3C-SiC(001)-2×1 with H on all other surface sites, reaction SiH2(g) → SiH2* (addition to dangling bonds; the Si atom bridges the two sites) at the two atoms of one dimer (bare Si and bare Si), 1.52 nm² cell by rev-vdW-DF2//r2SCAN+rVV10 (remark: not checked against measurements; a structure isn't fully relaxed) → reaction energy ΔE, separated reactants → product, at the most favorable site found -3.57 eV
SiO2 on the polar faces of 4H-SiC, Si dangling bond (backed by three C) with B in place of the Si (charge 0; 1.2 Å into the 4H-SiC from the interface at the Si face (0001) of 4H-SiC; nearest its centre are B at 0.0 Å, C at 1.6 Å and C at 1.6 Å) in a stack by PBEsol on HSE06 geometries (remark: atoms' shifts narrowly missed their lab check; one small model of the interface) → initial-state Si 2p BE shift due to the defect for the atom with the higher of 2 distinct values 3.0 Å from its center 0.02 eV, defect-induced ΔEB(Si 2p) (initial state, averaged over 2 atoms 3.1 Å from the defect center) 0.03 eV, defect-induced ΔEB(C 1s) (initial state, averaged over 3 atoms 3.2 Å from the defect center) -0.01 eV, defect-induced initial-state Si 2p core-level shift for one atom 3.3 Å from the defect center 0.09 eV, defect-induced initial-state O 1s core-level shift for one atom 3.4 Å from the defect center -0.09 eV